DFT results

NbWTi2C4 (space group C2/m, No. 12); PBEsol; density of states within about 0.4 eV of the Fermi energy 0.342 states/eV per atom
NaIn2GaF6 (space group Fm-3m), Al substituting for Ga, 1 in 4; DD-RSH-CAM; calculated largest Eg near the Fermi energy 5.248 eV; calculated occupied-unoccupied gap 5.248 eV